DFT results

RPBE predicts that Ru_2 on TiN(111) whose next N layer is fully replaced by NH (lowest-energy structure found, unreacted with the surface) (remark: the same calculation in r2SCAN+rVV10 missed its lab check; rests on an intact structure that is metastable against reacting with the surface; an idealized termination) has a binding energy per atom relative to isolated adatoms (positive = bound) of -0.03 eV, a binding energy of one atom to the rest of the adsorbed cluster, relative to an isolated adatom (positive if bound) of -0.06 eV, an energy per metal atom referenced to the bulk phase of the metal of 3.53 eV and an average energy per atom needed to remove all atoms of the cluster from the surface to vacuum as free atoms of 2.44 eV.
HSE06+D3(BJ)//r2SCAN+rVV10 predicts that a 4-atom Al cluster on Si(111), with one CH3 on each top Si atom (lowest form found, unreacted with the surface) (remark: the same calculation in r2SCAN+rVV10 missed its lab check) has a binding energy per atom relative to isolated adatoms (positive = bound) of 1.31 eV, an average energy per atom needed to remove all atoms of the cluster from the surface to vacuum as free atoms of 1.66 eV and a splitting energy into 2-atom + 2-atom adsorbed clusters of 2.26 eV.